Compound  Space group  System  Functional  Remark  Defect–defect interaction energy (negative if attractive) [eV]
Pd$_{13}$Pt$_{2}$Au$_{18}$  C2, monoclinic  pair in the far arrangement  EAM (force field)  -  0.015
Ta$_{8}$Nb$_{2}$C$_{7}$S  Cm, monoclinic  near configuration  HISS  doubtful: it includes the strain energy of another functional's geometry  -0.638